{"formula": "a-InZnO (In:Zn = 1:3)", "case": "O atom (bonded to 3 In; to 3 In and 1 Zn without the defect; 3.10 Å from the defect) at interstitial H (charge +1; as a hydroxyl; nearest metals Zn at 2.3 Å, In at 2.5 Å, In at 2.5 Å, In at 2.7 Å and In at 2.8 Å)", "xc": "r²SCAN", "remark": "not checked against measurements; a learned potential made the glass; without the cell's charged background, about 0.2 eV higher per unit of positive charge; with the core hole its sign may differ", "initial-state ΔBE(O 1s) vs. the O mean in the defect-free film [eV]": -0.31, "O 1s binding energy shift without final-state effects, relative to the same atom in the absence of the defect [eV]": 0.15}
{"formula": "W diffusion along the Σ11 (332)[1-10] symmetric tilt grain boundary in bcc Mo", "xc": "RPBE", "remark": "the same calculation in r2SCAN missed its lab check", "energy change on segregation from the lowest-energy site in bulk Mo (negative if energetically favourable) [eV]": 0.01}
{"formula": "isolated slab with 8 metal-atom layers built from bulk P42/nmc Hf₀.₅Zr₀.₅O₂ in the (100) orientation", "case": "indexed with a = 3.6 Å, b = 3.6 Å, c = 5.2 Å, alternating Hf/Zr layers, no adsorbates", "xc": "HSE06 on r2SCAN+rVV10 geometries", "remark": "not checked against measurements; it may have no barrier to the lower form; only metastable; the k-mesh can miss a band edge", "electron affinity E_vac − E_C (avg. of both sides) [eV]": 2.21}
{"formula": "gaseous ScCl3(thf)", "case": "name: trichloro(tetrahydrofuran)scandium", "xc": "binary-encounter-Bethe (BEB) theory on Hartree-Fock orbitals with an ωB97M-V threshold", "remark": "not checked against measurements", "total electron impact ionisation cross-section at 100 eV [Å²]": 22.1, "total electron impact ionisation cross-section at 200 eV [Å²]": 17.6, "total electron impact ionisation cross-section at 500 eV [Å²]": 10.4, "total electron impact ionisation cross-section at 1000 eV [Å²]": 6.29}